At the r²SCAN with half a core hole level, an O atom (neighbours Ga at 1.87 Å (which has 5 O), Ga at 1.90 Å (5 O), Zn at 1.93 Å (4 O)) in reduced-density amorphous InGaZnO4 (ρ = 5.53 g cm⁻³) (defect-free quenched configuration #7, spectral broadening 1 eV, measured ZnO peak used as the energy calibration standard) (remark: such values missed their lab check; a learned potential made the glass) shows an onset of the O K-edge absorption (where the cross-section reaches 0.25 Mb) of 532.60 eV, a centroid of the O K-edge absorption (over 528 to 548 eV) of 539.13 eV, a peak energy of the O K-edge absorption (1st of 3 peaks) of 535.5 eV, a peak energy of the O K-edge absorption (2nd of 3 peaks) of 538.9 eV and a peak energy of the O K-edge absorption (3rd of 3 peaks) of 546.9 eV.
According to r²SCAN+rVV10, the band of the bend of SiH bonded to three Si (2 modes per cell) at the reacting site before the step Br* + H* → HBr(g) (at the two atoms of one dimer (Si-Br and Si-H)) on (2×1)-reconstructed Si(001) with all other surface sites left bare (simulation cell of 2.4 nm²) has a harmonic wavenumber of the band's lowest mode of 605 cm-1 and a harmonic wavenumber of the band's highest mode of 621 cm-1.
According to DFT-HSE06, a Mg-for-Si substitution paired with interstitial F in low quartz (silica) (ground-state configuration in each charge state) (remark: the supercell may bias an open shell's anisotropy; not checked against measurements) has a slope of the formation energy with tensile biaxial strain in the (001) plane (charge -2, Fermi level at the valence band top) of -87 meV/%, a slope of the formation energy with tensile strain under uniaxial stress along [100] (charge -2, Fermi level at the valence band top, minimum over orientations) of -71 meV/% and a slope of the formation energy with tensile strain under uniaxial stress along [100] (charge -2, Fermi level at the valence band top, maximum over orientations) of -21 meV/%.
At the optB88-vdW//rev-vdW-DF2 level, Rh(acac)(CO)2(ads) → Rh(CH3C(O)CHC(CH2)O)(CO)2(ads) + H(ads) on Rh(111) at a preadsorbed C2H5 coverage of 5.1 nm⁻² (1.57 nm² cell, acac: acetylacetonate) (remark: the same calculation in rev-vdW-DF2 missed its lab check on clean surfaces' barriers; the barrier may be too high, as the path starts above the reactants' lowest state) shows an activation barrier from the adsorbed reactant of 2.45 eV, an energy of the transition state relative to the gas-phase reactant of 0.79 eV and an energy of the transition state less that on the clean surface, both relative to the gas of 3.63 eV.
At the RPBE//r²SCAN+rVV10 level, the etch step (*C)3Si• + FNO(g) → (*C)3SiF + NO(g) (the dangling bond taking F from FNO) on 4H-SiC(0001), with one H on each top Si atom (0.98 nm² cell) (remark: r2SCAN+rVV10 missed its lab check on barriers; no saddle was found; on the hexagonally stacked one of this polytype's two terraces; semilocal DFT tends to lower or remove radicals' barriers) shows an overall barrier (largest rise from any state to a later one, desorption included) of 0.00 eV.
According to LAK on r²SCAN geometries, an O atom (bonded to 1 Ga and 3 Zn; 3.01 Å from the defect) at an O vacancy with one H 2.4 Å away (charge -1; as H on metal; the missing O was bonded to 1 Ga and 3 Zn; the metals nearest to the vacant site are Zn at 1.6 Å, Ga at 1.8 Å, Zn at 2.0 Å, Zn at 2.5 Å and Zn at 3.5 Å) in amorphous Ga-Zn-O with Ga:Zn = 1:2 (remark: such values missed their lab check; a learned potential made the glass; metals trap two of the electrons, and in HSE06 such forms are almost never as stable as charge +1) has a quadrupole coupling C_Q of ¹⁷O of 1.10 MHz.
At the HISS level, interstitial O near the interface of SiO2 on 4H-SiC(11-20) (0.6 Å into the amorphous SiO2 from interface 1, bonded to 2 Si at charge +2, bonded to 2 Si at charge -2, Fermi level at the VBM of 4H-SiC, against O2 molecules) (remark: one site in one model; its rebonding leaves an atom further out short of a bond; its depth differs with its charge; not checked against measurements) shows a formation energy (charge -1) of 1.39 eV.
At the HSE06-D3(BJ)//r²SCAN+rVV10 with a CCSD(T) cluster correction level, the etch step (*Ge)SiH3 + H(g) → *Ge• + SiH4(g) (H• breaking the last Si-Ge back bond, from the Si side) on Ge(111), with one H on each top Ge atom (1.25 nm² cell) (remark: this method missed its lab check on barriers; no saddle was found; semilocal DFT tends to lower or remove radicals' barriers) shows an overall barrier (largest rise from any state to a later one, desorption included) of 0.22 eV.
According to RPBE, an ordered alloy with S on 1 of 16 Cu sites in Cu [Fm-3m] (neutral Cu15S cell of symmetry Im-3m, in tension along [110], other stresses relaxed) has a true tensile stress (at 1% tensile strain) of 0.89 GPa, a true tensile stress (at 2.5% tensile strain) of 2.01 GPa, a true tensile stress (at 5% tensile strain) of 3.13 GPa, a true tensile stress (at 6.2% tensile strain) of 3.43 GPa, a true tensile stress (at 7.5% tensile strain) of 3.58 GPa and a true tensile stress (at 8.8% tensile strain) of 3.54 GPa.
At the transition-state theory on r²SCAN+rVV10 level, one HCl molecule in hydrogenated amorphous SiC with 42 atomic percent hydrogen (simulated as Si40C44H60) (at one cell's bottleneck, in a ring of 9 Si and 9 C atoms, centred 1.63 Å from the nearest atom of the undisturbed glass, closest contact H to H 1.46 Å) (remark: not checked against measurements; the glass is a bond-switching model; for the intact gas, which may also react with the glass; uncertain by an order of magnitude or more; a real film may be far more permeable) shows a log10 of the permeability in mol/(m s Pa) (that cell's, dilute gas, 25 °C) of -52.9, a log10 of the permeability in mol/(m s Pa) (that cell's, dilute gas, 200 °C) of -39.2 and a log10 of the permeability in mol/(m s Pa) (that cell's, dilute gas, 400 °C) of -32.2.
At the r²SCAN on r²SCAN+rVV10 geometries level, a C atom (in C9H23HfN3; bonded to 3 H and N; one of 3 alike) of the adsorbed product of the step O-Hf(NEtMe)3* + O → O-Hf(NEtMe)2(NMeCHMe)* + OH (earlier: Hf(NEtMe)4 binds at O-H and loses NEtMe as HNEtMe) on hydroxylated monoclinic HfO2(-111) surface (2.3 terminal OH/nm², 2.3 bridging OH/nm²) (coverage 0.76 × 10¹⁴ cm⁻²) (remark: the product may have lower forms) shows a Bader charge of C (ground state) of 0.21 e, a Bader charge of C (with the core hole, counting its charge) of -0.87 e, an adsorbate's gain of Bader electrons with the core hole (which overstates the charge transfer) of 0.17 and a range of the initial-state C 1s shifts over the like atoms (highest less lowest) of 0.14 eV.
According to r²SCAN+rVV10//rev-vdW-DF2, adsorbed Si3H8 → adsorbed SiH3SiH2SiH2 + adsorbed H on Co/Si-terminated CoSi(100) bearing 1.3 iPr-amd ligands per nm² (1.56 nm² cell, iPr-amd: N,N'-diisopropylacetamidinate) (remark: the same calculation in rev-vdW-DF2 missed its lab check on clean surfaces' barriers; an adsorbate has partly split; an adsorbed state may be short-lived; it may split as it lands; no saddle, as the path falls straight to the products; the slab's lower magnetic state isn't used) has an energy of the proposed path's top above the adsorbed reactant of 0.36 eV.
According to r²SCAN ΔSCF on r²SCAN+rVV10 geometries, a Ti atom (bonded to 4 F, and to N of the surface) of intact adsorbed TiF4 on clean TiN(100) (coverage 0.86 × 10¹⁴ cm⁻²) (remark: its lab check passed, but had no case like this; less sure for a transition metal in a compound) has a core-level Ti 2p3/2 binding-energy shift (relative to the substrate's own line) of 0.70 eV, an initial-state part of the Ti 2p3/2 shift (relative to the substrate's own line) of 0.99 eV and a final-state (screening) part of the Ti 2p3/2 shift (relative to the substrate's own line) of -0.29 eV.
At the r²SCAN+rVV10 level, the reaction O-H* + Al(iPr)3 → O-Al(iPr)2* + C3H8 (first ligand exchange) on hydroxylated α-Al2O3(0001) with 15.3 bridging OH per nm² (simulation cell of area 1.37 nm²) (remark: this method missed its lab check on barriers; the saddle covers only part of the step) shows an activation barrier (from the adsorbed state) of 0.75 eV, a transition-state energy (relative to the separated reactants) of -0.94 eV, a reverse barrier (from the adsorbed products) of 2.31 eV and an overall barrier (largest rise from any state to a later one, desorption included) of 0.75 eV.
At the r²SCAN ΔSCF on HSE06 geometries level, a Zn atom (bonded to 3 O at 1.90 to 1.92 Å; 2.7 Å from the defect's centre; 1.7 Å into the amorphous InGaZnO4 from the interface) at an O vacancy with added S (charge +6; 2.3 Å into the amorphous InGaZnO4 from the interface) in a stack of amorphous Al2O3/amorphous InGaZnO4 heterostructure (remark: atoms' shifts narrowly missed their lab check; one small model of the interface; includes a wider rearrangement of the stack; an unsure alignment; atoms move off their sites; the passivant doesn't stay bonded at the defect) shows a core-level Zn 2p binding-energy shift (relative to the mean line inside the amorphous InGaZnO4 without the defect) of 1.60 eV.
According to PBE0-D3(BJ)//ωB97X-D3(BJ), the product complex of the gas-phase protolysis InCp + HCl → InCl + CpH (multiplicity = 1) (remark: not checked against measurements) has an enthalpy at 298 K relative to the separated reactants of -61.7 kJ/mol.